{"compound": "diamond cubic Si", "space_group": "Fd-3m", "system": "interstitial Si, net spin 1 μB at charge +1 and 0 μB at charge 0, in a metastable form at charge +1", "method": "DD-r2SCAN", "remark": "one charge is never the lowest (negative U); one vibration describes it poorly; such barriers missed their lab check, and real ones can be far lower", "Marcus barrier height for electron trapping at the defect with charge +1 [eV]": 0.08, "non-radiative hole-capture barrier by Marcus theory, starting from charge state 0 [eV]": 0.00}